{"compound": "ScInN2", "space_group": "Pmmm", "method": "PBEsol", "remark": "doubtful", "harmonic mean of the directional hole effective masses [m_e]": 0.452}
{"compound": "rhombohedral Cs6OBr4", "space_group": "R-3c, no. 167", "method": "PBEsol", "remark": "doubtful", "harmonic mean of the directional hole effective masses [m_e]": 7.037}
{"compound": "tetragonal Sr2ScNbO6", "space_group": "P4/mmm, no. 123", "method": "PBEsol", "remark": "doubtful", "harmonic mean of the directional hole effective masses [m_e]": 0.747}
{"compound": "monoclinic WMoO4", "space_group": "Cm, no. 8", "system": "under an applied pressure of 3 GPa", "method": "LDA", "harmonic mean of the directional hole effective masses [m_e]": 0.385}
{"compound": "orthorhombic Li3NbO4", "space_group": "Pnma, no. 62", "system": "at the lattice parameters of Li3VO4", "method": "PBEsol", "remark": "doubtful", "harmonic mean of the directional hole effective masses [m_e]": 3.982}
{"compound": "neighborite (NaMgF3)", "system": "uniaxial strain ε = +4.5% along [100]", "method": "PBE+D3", "remark": "doubtful", "harmonic mean of the directional hole effective masses [m_e]": 7.211}
{"compound": "monoclinic Zn4Te3S", "space_group": "Cc, no. 9", "system": "P1 site ordering, fraction of unlike pairs = 42%", "method": "PBE+D3(BJ)", "harmonic mean of the directional hole effective masses [m_e]": 0.248}
{"compound": "rhombohedral TlAsF6", "space_group": "R-3, no. 148", "method": "r2SCAN", "remark": "doubtful", "harmonic mean of the directional hole effective masses [m_e]": 3.213}
{"compound": "GeSiO4", "space_group": "P21", "system": "+0.75% biaxial strain in the (001) plane", "method": "PBE", "harmonic mean of the directional hole effective masses [m_e]": 2.774}
{"compound": "GaAlN2", "space_group": "P3m1", "system": "-2.4% biaxial strain in the (0001) plane", "method": "PBE", "harmonic mean of the directional hole effective masses [m_e]": 0.664, "strain energy per atom [meV per atom]": 18.33, "average in-plane stress (tensile positive) [GPa]": -11.21}
{"compound": "trigonal In4GaAlN6", "space_group": "P3m1, no. 156", "method": "LDA", "harmonic mean of the directional hole effective masses [m_e]": 0.183}
{"compound": "orthorhombic GeSi2N4", "space_group": "Imma, no. 74", "method": "GFN1-xTB (tight binding)", "harmonic mean of the directional hole effective masses [m_e]": 1.408}
{"compound": "tetragonal Zn2SSe", "space_group": "P-4m2, no. 115", "system": "(001) biaxial strain, ε = +0.5%", "method": "GLLB-SC", "harmonic mean of the directional hole effective masses [m_e]": 0.333}
{"compound": "tetragonal TaO2H", "space_group": "P4/mmm, no. 123", "method": "PBE", "remark": "doubtful", "harmonic mean of the directional hole effective masses [m_e]": 1.831}
{"compound": "monoclinic Y6ScInN8", "space_group": "C2/m, no. 12", "system": "uniaxial strain ε = +1.5% along [001]", "method": "PBE", "harmonic mean of the directional hole effective masses [m_e]": 0.498, "strain energy per atom [meV per atom]": 2.460, "tension-positive uniaxial stress [GPa]": 3.796}
{"compound": "monoclinic Cd5S4Se", "space_group": "Cm, no. 8", "method": "GLLB-SC", "harmonic mean of the directional hole effective masses [m_e]": 0.405}